DFT results

Formula; System; Method; Remark; Indium-115 quadrupolar coupling C_Q [MHz]
InGaZnO₄ with an amorphous structure; "In atom (bonded to 5 O; 3.78 Å from the defect) at an O vacancy (charge 0; the missing O was bonded to 1 In and 2 Zn; nearest metals Zn at 1.9 Å, In at 1.9 Å, Zn at 2.3 Å, Ga at 2.8 Å and Ga at 3.0 Å)"; LAK on r2SCAN geometries; "such values missed their lab check, which had only other elements; a learned potential made the glass"; 213